{"compound": "Cs2KCoF6", "space_group": "No. 71", "system": "(001)-oriented surface, terminated by a half-occupied layer of Cs, with F beneath", "method": "r2SCAN+U", "mean surface energy [J/m²]": 0.43, "filled surface states above valence top [eV]": 0.21, "mean tensile surface stress averaged over directions [N/m]": 0.2}
{"compound": "3C-carborundum", "system": "C-vacancy-assisted migration of C-site B, charge state +1", "method": "RPA+ on r2SCAN's orbitals", "remark": "this method missed its lab check", "migration barrier (in all three dimensions) [eV]": 5.55}
{"compound": "Sn(PF6)F", "space_group": "No. 1", "system": "interstitial Cu atom (Cu(i))", "method": "r2SCAN+rVV10 with HSE06 band edges", "remark": "further charges may be stable", "unpaired electrons (charge +3)": 2, "unpaired electrons (charge +2)": 1, "unpaired electrons (charge +1)": 0.00, "unpaired electrons (charge -1)": 0.00}
{"compound": "NASICON-type RbSn2(PO4)3", "system": "Sb-for-Sn substitution (Sb(Sn)), site 6c at 0 0 0.34", "method": "r2SCAN with HSE06 band edges", "remark": "further charges may be stable", "transition level above valence band (+1/-1) [eV]": 3.88, "transition level below conduction band (+1/-1) [eV]": 1.82}
{"compound": "Ba0.267Y0.733Si", "space_group": "No. 63", "system": "substitutionally disordered alloy", "method": "DFT-r2SCAN", "mixing energy [meV/atom]": 130.8, "interaction parameter [eV per shared site]": 1.338, "density [g/cm³]": 4.49, "volume above Vegard's law [%]": -0.6}
{"compound": "hafnium(IV) oxide (HfO2)", "space_group": "No. 29", "system": "Sr-Sr pair (Sr(Hf)–Sr(Hf))", "method": "PBE0", "binding energy (positive if they attract) (Sr_Hf(0) + Sr_Hf(0) → Sr_Hf–Sr_Hf(0)) [eV]": 0.25, "binding energy (positive if they attract) (Sr_Hf(-1) + Sr_Hf(0) → Sr_Hf–Sr_Hf(-1)) [eV]": 0.62, "binding energy (positive if they attract) (Sr_Hf(-2) + Sr_Hf(0) → Sr_Hf–Sr_Hf(-2)) [eV]": 0.56, "binding energy (positive if they attract) (Sr_Hf(-2) + Sr_Hf(-2) → Sr_Hf–Sr_Hf(-4)) [eV]": -0.60}
{"compound": "CuPt-ordered InAs0.5P0.5", "space_group": "No. 160", "method": "r2SCAN+rVV10", "nearest neighbours (In–P) [Å]": 2.55, "nearest neighbours (In–As) [Å]": 2.61}
{"compound": "Sc2Mg2CuAgAu2", "space_group": "No. 115", "system": "(001)-oriented surface, ScMg-terminated, with CuAu beneath", "method": "DFT-r2SCAN", "work function [eV]": 3.37}
{"compound": "Ag3TaS4", "space_group": "P-43m", "system": "F on S's site", "method": "r2SCAN+rVV10 with HSE06 band edges", "unpaired electrons (charge +1)": 0.00, "unpaired electrons (charge 0)": 1, "unpaired electrons (charge -1)": 0.00}
{"compound": "InGeSe", "space_group": "No. 166", "method": "DFT-HSE06", "theoretical layer band gap [eV]": 1.53}
{"compound": "Cu2MgSiSe2S2", "space_group": "Fmm2", "system": "(113) surface, ending in Se over Si, from the bulk band edges", "method": "DFT-r2SCAN", "electron affinity [eV]": 3.75}
{"compound": "hafnon (hafnium(IV) silicate)", "system": "Ti-B pair (Ti(Hf)–B(Si))", "method": "DFT-HSE06", "remark": "the host may rearrange around B_Si–Ti_Hf(+1)", "transition level above valence band (+1/0) [eV]": 0.74, "transition level below conduction band (+1/0) [eV]": 6.50}
{"compound": "InGaAs2", "space_group": "P-4m2", "system": "Li migration by the interstitial mechanism, ordered zinc-blende, charge +1", "method": "DFT-HSE06", "migration barrier (within the (0 0 1) plane) [eV]": 0.52}
{"compound": "NiPdTe2", "space_group": "Immm", "method": "r2SCAN+rVV10", "magnetic moment [μB/atom]": 0.00}
{"compound": "Ba2TiS4", "space_group": "No. 11", "system": "S self-interstitial (S(i))", "method": "r2SCAN+rVV10 with HSE06 band edges", "zero phonon line (hole capture at charge -2) [eV]": 2.48, "relaxation energy (hole capture at charge -2) [eV]": 0.81, "mean phonon energy (hole capture at charge -2) [meV]": 27, "lower bound on the Huang Rhys factor (hole capture at charge -2)": 30.3, "classical barrier to nonradiative capture (hole capture at charge -2) [eV]": 0.86, "emission peak if radiative (hole capture at charge -2) [eV]": 1.67}
{"compound": "Ba2Pt2Ag", "space_group": "Immm", "system": "(011) surface, ending in half a plane of Ag over Pt", "method": "DFT-r2SCAN", "outer atoms move out from slab middle (Ag) [Å]": -0.20}
{"compound": "hcp osmium", "system": "(10-10)-oriented surface, Os-terminated, with Os beneath", "method": "DFT-r2SCAN", "work function [eV]": 5.08, "measured": "work function 5.34 eV (single crystal, (10-10) face)"}
{"compound": "La2Rh6B", "space_group": "No. 225", "system": "(110)-oriented surface, terminated by a half-occupied layer of Rh, with La2Rh2B beneath", "method": "DFT-r2SCAN", "tensile surface stress averaged over directions [N/m]": 1.7}
{"compound": "ScFe4Al8", "space_group": "No. 139", "system": "(110)-oriented surface, terminated by a half-occupied layer of Fe, with 2 Al beneath", "method": "DFT-r2SCAN", "moment within spheres of topmost atoms (Fe) [μB]": 2.75}
{"compound": "Sr2InAlS5", "space_group": "No. 36", "system": "(100)-oriented surface, Sr2InAlS5-terminated, with Sr2InAlS5 beneath, from the bulk band edges", "method": "DFT-HSE06", "electron affinity [eV]": 2.91}
{"compound": "Zn3SeS2", "space_group": "No. 9", "system": "F-for-S substitution (F(S)), site 4a at 0.39 0.25 0.63", "method": "r2SCAN with HSE06 band edges", "transition level above valence band (+1/-1) [eV]": 2.27, "transition level below conduction band (+1/-1) [eV]": 0.71}
{"compound": "trisodium arsenide (Na3As)", "space_group": "No. 194", "system": "Na self-interstitial (Na(i))", "method": "r2SCAN with HSE06 band edges", "transition level above valence band (+1/0) [eV]": 0.73, "transition level below conduction band (+1/0) [eV]": 0.01}
{"compound": "CoSn2O5", "space_group": "No. 63", "system": "(100)-oriented surface, CoSn2O5-terminated, with CoSn2O5 beneath", "method": "r2SCAN+U", "theoretical gap at face [eV]": 1.53}
{"compound": "ordered PtTe1.5S0.5", "space_group": "No. 12", "method": "r2SCAN+rVV10", "theoretical layer band gap [eV]": 0.50, "theoretical layer least direct gap [eV]": 0.74, "theoretical layer band gap with spin-orbit coupling [eV]": 0.32}